Simulation summary

Task: estimate the HSE06 result for oxygen vacancy near the a-Al2O3/a-InGaZnO4 interface (0.4 Å deep in a-Al2O3 from interface 2, bonded to 2 Al and 2 In, for EF at the valence band edge of a-InGaZnO4 and O2 molecules as the reservoir) (remark: one site in one model; includes a wider rearrangement of the stack; not converged with the cell's size; an unsure charge correction; a lower structure may be missing; not checked against measurements).
Answer: formation energy (charge +2) -1.68 eV

Task: estimate the B2GP-PLYP-D3(BJ)//ωB97X-D3(BJ) result for gaseous FeI2 (name: iron diiodide) (remark: not checked against measurements).
Answer: vertical ionization energy 9.19 eV and adiabatic electron affinity 2.46 eV